First-principles data

With r2SCAN, we obtain for K3NbO(HF2)F5 (space group C2/c) a ⟨q$_{Bader}$⟩(K) of 0.91 e, a ⟨q$_{Bader}$⟩(Nb) of 2.99 e, a ⟨q$_{Bader}$⟩(O) of -1.04 e, a ⟨q$_{Bader}$⟩(H) of 0.73 e and a ⟨q$_{Bader}$⟩(F) of -0.77 e.